KC8 (Fddd): theory against experiment

Band gap: calculated: RPBE 0.00 eV; PBE 0.00 eV; r2SCAN 0.00 eV; rVV10 0.00 eV; r²SCAN+rVV10 0.00 eV | expt.: 0 eV (a metal, no gap)
Debye temperature: calculated: r2SCAN 890 K | expt.: 234.8 K (calorimetric, from low-temperature T^3 term, low-temperature specific heat); 374 K
Superconducting temperature: calculated: r²SCAN, by Allen and Dynes formula 2.5 K; r2SCAN 1.5 K; r²SCAN, by McMillan's formula 2.5 K | expt.: 0.134 K (stage 1; varies between samples, ac magnetic susceptibility); 0.14 K (stage-1 graphite intercalation compound); 0.136 K
Plasma energy: calculated: r2SCAN 4.18 eV | expt.: 5.8 eV (unscreened, graphite intercalation compound, EELS)